Calculated properties

Compound  Case  Method  Result
*Co(CH$_{2}$CHCH$_{2}$) → *Co(CH$_{2}$CHCH) + *H on the Co/Si-terminated CoSi(100) facet  -  rev-vdW-DF2  C-H distance in the transition state (breaking bond) 1.78 Å; magnitude of the transition state's imaginary frequency (rigid slab) 593 cm-1; net Bader charge on the adsorbate in the transition state -0.52 e; zero-point correction to the forward barrier -0.12 eV
elementary step CH$_{3}$CH$_{2}$CH$_{2}$* + * → CH$_{3}$CH$_{2}$CH* + H* on Mo(110)  -  rev-vdW-DF2  C-H distance in the transition state (breaking bond) 1.66 Å; magnitude of the transition state's imaginary frequency (rigid slab) 932 cm-1; net Bader charge on the adsorbate in the transition state -0.78 e; zero-point correction to the forward barrier -0.16 eV
reaction Ru(acac)2(CO)2* → Ru(CH3C(O)CHC(CH2)O)(acac)(CO)2* + H* on Ru(0001) precovered with 7.5 H per nm²  1.59 nm² cell, acac: acetylacetonate  rev-vdW-DF2  C-H distance in the transition state (breaking bond) 1.41 Å; magnitude of the transition state's imaginary frequency (rigid slab) 712 cm-1; net Bader charge on the adsorbate in the transition state -0.93 e; zero-point correction to the forward barrier -0.13 eV
elementary step CH$_{3}$C(C)CH$_{2}$* + * → CH$_{3}$C(C)CH* + H* on W(110)  -  rev-vdW-DF2  C-H distance in the transition state (breaking bond) 1.53 Å; magnitude of the transition state's imaginary frequency (rigid slab) 1108 cm-1; net Bader charge on the adsorbate in the transition state -1.49 e; zero-point correction to the forward barrier -0.14 eV
CH$_{3}$CH$_{2}$CH$_{2}$CH* → CH$_{3}$CH$_{2}$CH$_{2}$C* + H* on Si-terminated TiSi(210) (b < c < a)  -  rev-vdW-DF2  C-H distance in the transition state (breaking bond) 1.65 Å; magnitude of the transition state's imaginary frequency (rigid slab) 1007 cm-1; net Bader charge on the adsorbate in the transition state -1.38 e; zero-point correction to the forward barrier -0.15 eV
elementary step CHCHCHCCHC* + * → CCHCHCCHC* + H* on Rh(111)  -  rev-vdW-DF2  C-H distance in the transition state (breaking bond) 1.56 Å; magnitude of the transition state's imaginary frequency (rigid slab) 793 cm-1; net Bader charge on the adsorbate in the transition state -0.76 e; zero-point correction to the forward barrier -0.13 eV
the reaction CH3C(N)NC(CH2)CH2O* + O* → CH3C(N)NC(CH2)CHO* + OH* on Cu(111)  -  rev-vdW-DF2  C-H distance in the transition state (breaking bond) 1.33 Å; H-O distance in the transition state (forming bond) 1.31 Å; magnitude of the transition state's imaginary frequency (rigid slab) 1440 cm-1; net Bader charge on the adsorbate in the transition state -1.99 e; zero-point correction to the forward barrier -0.21 eV
elementary step CHNH$_{2}$* + * → CNH$_{2}$* + H* on Ir(111)  -  rev-vdW-DF2  C-H distance in the transition state (breaking bond) 1.18 Å; magnitude of the transition state's imaginary frequency (rigid slab) 106 cm-1; net Bader charge on the adsorbate in the transition state -0.04 e; zero-point correction to the forward barrier -0.13 eV